Computed values

r2SCAN meta-GGA predicts that LiCuZrSe3 (No. 11) has a splitting of the top two valence bands of 0.27 eV. r²SCAN+rVV10 predicts that Tl4NpSe4 (No. 12) has a Se 4p electron count per atom (filled states) of 4.4 and a centre of gravity of the occupied Se 4p states with respect to the top of the valence band of -2.19 eV. r2SCAN meta-GGA gives Zr3AgN (No. 63) a dNN(Zr–N) of 2.25 Å and a dNN(Zr–Ag) of 2.90 Å. r2SCAN meta-GGA gives RbNaCa2Nb4O13 (P4/mmm) a Rb 4p electron count per atom (filled states) of 6.0, a centre of gravity of the occupied Rb 4p states with respect to the top of the valence band of -9.26 eV, a Nb 4d electron count per atom (filled states) of 2.5, a centre of gravity of the occupied Nb 4d states with respect to the top of the valence band of -3.84 eV, an O 2p electron count per atom (filled states) of 5.0 and a centre of gravity of the occupied O 2p states with respect to the top of the valence band of -2.36 eV. r2SCAN meta-GGA predicts that YbMo6S8 (No. 148) has an Yb 5d PDOS at EF (states/eV/Yb atom) of 0.14, an Yb 4f PDOS at EF (states/eV/Yb atom) of 3.89, a Mo 4d PDOS at EF (states/eV/Mo atom) of 0.89 and a S 3p PDOS at EF (states/eV/S atom) of 0.27. r2SCAN meta-GGA gives VCo3Ni4 (I4/mmm) a nearest-neighbour Co–Co distance of 2.44 Å, a nearest-neighbour Ni–Ni distance of 2.44 Å and a dNN(V–Co) of 2.44 Å. r2SCAN meta-GGA gives cryolite (sodium aluminum fluoride) a mean Bader effective charge QB of Na of 0.91 e, a mean Bader effective charge QB of Al of 2.63 e and a mean Bader effective charge QB of F of -0.89 e. r²SCAN+U+rVV10 predicts that Rb2AgCrCl6 (No. 225) has a Cl 3p electron count per atom (filled states) of 5.6 and a centre of gravity of the occupied Cl 3p states with respect to the top of the valence band of -2.11 eV. r2SCAN meta-GGA predicts that GdRu2SiC (No. 63) has a single-crystal elastic constant C44 of 67.1 GPa, a single-crystal elastic constant C55 of 111 GPa and a single-crystal elastic constant C66 of 81.9 GPa. r2SCAN meta-GGA predicts that Hf2RuRh (No. 225) has an interband imaginary permittivity ε″ at 3 eV of 11 and an interband imaginary permittivity ε″ at 5 eV of 14. r²SCAN+rVV10 predicts that CrTaTe4 (No. 12) has a g(EF) of 0.13 per eV per atom. r2SCAN meta-GGA gives Zr2Cu5Zn5 (No. 47) an enthalpy of formation of -0.22 eV/atom. r2SCAN meta-GGA gives Sr2NiZn2 (No. 12) a single-crystal elastic constant C46 of 1.8 GPa. r2SCAN meta-GGA predicts that Zr3Ni (No. 62) has an interband imaginary permittivity ε″ at 3 eV of 15 and an interband imaginary permittivity ε″ at 5 eV of 8.7. r2SCAN meta-GGA gives Zr3S4 (No. 65) a (ρλ)_max (worst transport axis) of 15.6 ×10⁻¹⁶ Ω m². r2SCAN meta-GGA predicts that YMgCu2Si2 (P-3m1) has an EFG Vzz (Y) of 0.37 ×10²¹ V/m², an yttrium electric field gradient (EFG) asymmetry parameter of 0.00, an EFG Vzz (Mg) of 0.00 ×10²¹ V/m², an EFG Vzz (Cu) of 3.59 ×10²¹ V/m², a copper electric field gradient (EFG) asymmetry parameter of 0.00 and a magnitude of the Cu quadrupole coupling constant of 19.1 MHz. r2SCAN meta-GGA predicts that Rb2C2 (rubidium acetylide) (No. 62) has a mean Rb Bader volume of 30.1 Å3 and a mean C Bader volume of 24.0 Å3. r2SCAN meta-GGA gives LaRh4Zn8 (No. 139) an unscreened Drude ħω_p of 4.42 eV, a smallest principal Drude plasma energy ħω_p of 2.96 eV, a ħω of the lowest plasmon of 13.22 eV, a −ε1/ε2 at 633 nm of 0.28, a total solar absorptance of an opaque surface of 37 % and a T_vis of a 10 nm film of 31 %. r²SCAN+rVV10 predicts that Ba6AgBi2I3 (No. 12) has a mean Ba Bader volume of 32.1 Å3, a mean Ag Bader volume of 51.7 Å3, a mean Bi Bader volume of 61.6 Å3 and a mean I Bader volume of 55.8 Å3. r²SCAN+rVV10 gives Sm3Bi7 (No. 71) a nearest-neighbour Bi–Bi distance of 3.17 Å and a dNN(Sm–Bi) of 3.23 Å. r2SCAN meta-GGA predicts that MgInGa14 (No. 38) has a calculated bandgap of 0.00 eV. r2SCAN meta-GGA predicts that NbCoB3 (No. 63) has a reflectivity (450 nm) of 51 %, a reflectivity (550 nm) of 55 %, a reflectivity (633 nm) of 58 % and a reflectivity (650 nm) of 59 %. r²SCAN+U gives Ca2LaFe3O8 (Pmc21) a rate of change of the band gap with pressure of -20.9 meV/GPa, a calculated band gap volume deformation potential of 3.11 eV, a calculated dE_g^dir/d ln V of 2.37 eV, a d ln μ/d ln V of the magnetic moment μ of 0.10 and a bulk modulus (K) of 149 GPa. r2SCAN meta-GGA predicts that CaAg6Al6 (No. 71) has a single-crystal elastic constant C44 of 32.8 GPa, a single-crystal elastic constant C55 of 36.0 GPa and a single-crystal elastic constant C66 of 35.7 GPa. r2SCAN meta-GGA predicts that BaSr2ZrO5 (No. 71) has a single-crystal elastic constant C44 of 52.4 GPa, a single-crystal elastic constant C55 of 60.7 GPa and a single-crystal elastic constant C66 of 21.5 GPa. r2SCAN meta-GGA predicts that Ba4Au2In (Cmmm) has a hyperbolic window width of 0.00 eV and a mean interband ε″ (800–2500 nm) of 25. r²SCAN+rVV10 predicts that Tl3TbY2Te6 (No. 12) has an atomic volume of 34.1 Å3/atom. r2SCAN meta-GGA gives Sr2Pt6SiP (R-3m) an absorption cross section per unit volume of a small sphere in water from 400 to 700 nm of 17 μm²/μm³ and an absorption cross section per unit volume of a small sphere in water from 700 to 1350 nm of 6.8 μm²/μm³. r²SCAN+U shifted to the HSE06 gap gives NiAu2F8 (No. 14) a refractive index n (λ → ∞) of 1.73, a high-frequency relative permittivity of 2.99, a real refractive index (589 nm) of 1.76, a Δn (long-wavelength limit) of 0.254, an optical birefringence at 589 nm of 0.277 and a νd of 29. r2SCAN meta-GGA gives Na3Sc3HfO8 (No. 166) a mean Bader effective charge QB of Na of 0.87 e, a mean Bader effective charge QB of Sc of 2.07 e, a mean Bader effective charge QB of Hf of 2.60 e and a mean Bader effective charge QB of O of -1.43 e. r2SCAN meta-GGA gives MgHgSi2P4 (I-4) a mean Mg Bader volume of 6.7 Å3, a mean Hg Bader volume of 25.1 Å3, a mean Si Bader volume of 8.8 Å3 and a mean P Bader volume of 29.6 Å3. r2SCAN meta-GGA predicts that Mg6Rh5Cu (No. 71) has a mean Mg Bader volume of 5.2 Å3, a mean Rh Bader volume of 25.3 Å3 and a mean Cu Bader volume of 19.4 Å3.